Task: estimate the HSE06 on r2SCAN geometries result for an O atom (bonded to 2 Ga and 1 Zn; 2.74 Å from the defect) at interstitial H (charge -1; as a hydroxyl; nearest metals Ga at 2.3 Å, In at 2.6 Å, Zn at 3.0 Å, Ga at 3.1 Å and In at 3.1 Å) in a-InGaZnO₄ (low density, 4.75 g/cc) (remark: such values missed their lab check; a learned potential made the glass; metals trap two of the electrons, and in HSE06 such forms are almost never as stable as charge +1).
Answer: ¹⁷O quadrupole coupling constant (C_Q) 5.41 MHz